8-formula-unit anatase TiO2 cell containing 2 substitutional Y_Ti and 2 interstitial H_i, lowest arrangement found, stress-free, space group P1, the ideal anatase cell's axes a ≤ b, single domain at 0 K and fixed strain by DFT-PBEsol (remark: the same calculation in r2SCAN+rVV10 missed its lab check; the anatase cell is partly reconstructed) => min. principal dielectric constant (static) 31.6, intermediate principal static dielectric constant 45.3, maximum static dielectric eigenvalue ε_max 53.7
pristine CoSi2(111) terminated by a complete Si–Co–Si triple layer, Zn atom (in CH3Zn; bonded to C, and to Co of the surface) of reacted ZnMe2 (split into CH3Zn (on Co) and CH3 (on Si)), coverage 0.91 per nm² by r2SCAN ΔSCF on r2SCAN+rVV10 geometries (remark: not checked against measurements; other products may be lower) => core-level Zn 2p3/2 binding-energy shift (relative to Zn bonded to 2 C in gaseous ZnMe2, after adding the adsorbate-free surface's work function) -2.19 eV, initial-state part of the Zn 2p3/2 shift (relative to Zn bonded to 2 C in gaseous ZnMe2, after adding the adsorbate-free surface's work function) 0.79 eV, final-state (screening) part of the Zn 2p3/2 shift (relative to Zn bonded to 2 C in gaseous ZnMe2, after adding the adsorbate-free surface's work function) -2.98 eV
otherwise clean germanium (001)-(2×1) surface, reaction Cl* + H* → HCl(g) (recombinative desorption) at the two atoms of one dimer (Ge-Cl and Si-H), 2.56 nm² cell by transition-state theory on RPBE//r2SCAN+rVV10 (remark: r2SCAN+rVV10 missed its lab check on barriers; the products lie above the transition state; the saddle may be that of another motion) => log10 k (k in s⁻¹) at 300 °C -1.6, log10 k (k in s⁻¹) at 400 °C 0.8, log10 k (k in s⁻¹) at 500 °C 2.6
gas-phase dissociative electron attachment e⁻ + NiCl2(cod) → NiCl(cod) + Cl⁻, cod: 1,5-cyclooctadiene by B2GP-PLYP-D3(BJ)//ωB97X-D3(BJ) (remark: not checked against measurements) => thermodynamic threshold (T = 0 K) -1.46 eV
single Cu impurity in carbon-doped silicon oxide (SiCOH) with 25% CH2 bridging, charge -1, mean over cells' lowest sites by DFT (r2SCAN) (remark: the glass is a bond-switching model) => Bader effective charge of Cu, positive for electron loss 0.24 e, total magnetisation 0 Bohr magnetons
rock salt MgO, Cd on the Mg site, neutral by HSE06 (partly with r2SCAN force constants) + T-matrix (remark: not checked against measurements) => resonant frequency of phonon–defect scattering 4.2 THz
the gas-phase dissociation Zn(SH)⁺ → Zn⁺ + SH by ωB97M-V//ωB97X-D3(BJ) (remark: not checked against measurements) => ΔE_diss(0 K) 2.53 eV
the reaction Al(CH3)I* → Al(CH3)* + I* on Al-terminated γ-TiAl(110) by rev-vdW-DF2 => d_TS(Al-I), breaking bond 3.19 Å, magnitude of the TS imaginary frequency with the slab atoms held fixed 20 cm⁻¹, net adsorbate charge at the transition state from Bader analysis -0.66 e, ZPE correction to the forward barrier 0.00 eV
amorphous In-Ga-O with In:Ga = 1:2, In atom (bonded to 5 O at 2.03 to 2.29 Å), defect-free, quenched sample 1 by HSE06 on r2SCAN geometries (remark: such values missed their lab check, which had only other elements; a learned potential made the glass) => ¹¹⁵In C_Q 372 MHz
a-HfO2 with a surface OH coverage of 6.7 per nm², reaction Hf(NMe2)4 → HfC8H24N4(H)* (in which the surface's O-H bond parts, with what it took from the surface in brackets; Hf(NMe2)4 = tetrakis(dimethylamido)hafnium) at a full inhibitor layer of benzenethiol (bound by PhSH + OH* → C6H5S* + H2O; 4.2 per nm²), less one molecule per cell,, 1.19 nm² cell, gas at 10 Pa by transition-state theory on r2SCAN+rVV10 (remark: not checked against measurements; an unconfirmed saddle; one patch of a glass that a learned potential made; the product can fall back, so it assumes a further step that takes 1 s; with estimated vibrations) => base-10 logarithm of the per-site net rate in s⁻¹ at 150 °C, assuming no competing reactions -2.3, base-10 logarithm of the per-site net rate in s⁻¹ at 250 °C, assuming no competing reactions -5.9, base-10 logarithm of the per-site net rate in s⁻¹ at 350 °C, assuming no competing reactions -8.3
gas-phase ion-pair formation e⁻ + Ta(NtBu)Br2 → Ta(NtBu)Br⁺ + Br⁻ + e⁻ by ωB97M-V//ωB97X-D3(BJ) (remark: not checked against measurements) => thermodynamic threshold (T = 0 K) 8.25 eV
4H-SiC, Rh on the Si site, 4H polytype, hexagonal (h) Si site, charge +1, no free-carrier scattering, averaged over directions by HSE06 (partly with r2SCAN force constants) + T-matrix and Boltzmann transport (remark: the same calculation in r2SCAN missed its lab check on dopants that give free carriers; the defect's scattering is probably a little low; from a small supercell, whose images affect the defect strongly) => k_L (300 K, defect conc. 1e17 cm⁻³) 466 W/(m·K), phonon heat conductivity for 1 × 10¹⁸ defects per cubic centimetre at 300 K 432 W/(m·K), κ_L at 300 K with 1 × 10¹⁹ defects/cm³ 336 W/(m·K), κ_ph (T = 300 K, N_def = 1 × 10²⁰ cm⁻³) 181 W/(m·K)
gas-phase dissociative electron attachment e⁻ + AsH2(OEt) → AsH2⁻ + OEt by B2GP-PLYP-D3(BJ)//ωB97X-D3(BJ) (remark: not checked against measurements; a structure keeps a stray imaginary mode) => thermodynamic threshold (T = 0 K) 1.72 eV
Mg-doped wurtzite ZnO with Mg on 25% of cation sites, stress-free, one quasi-random Zn36Mg12O48 cell, uniform polarization reversal through the layered hexagonal structure by DFT (r2SCAN) (remark: the same calculation in r2SCAN+rVV10 missed its lab check; real films switch at far lower fields) => homogeneous-switching coercive field from the path's steepest slope, forward 14.7 MV/cm, intrinsic coercive field from the maximum slope of the switching path, backward 14.7 MV/cm
wurtzite Al0.67Sc0.33N with substitutional Ti (4.17% of cations) and substitutional C (4.17% of anions), stress-free, one quasi-random Al30Sc16Ti2C2N46 cell by hybrid DFT (HSE06) => basal-plane static dielectric constant at fixed strain 9.72, low-frequency dielectric constant for E ∥ c, clamped cell 13.89
La-doped wurtzite AlN with La on 16.7% of cation sites, (0001) film at -3% biaxial strain, one quasi-random Al40La8N48 cell by DFT-PBEsol (remark: the same calculation in r2SCAN+rVV10 missed its lab check) => kt² 2.0 %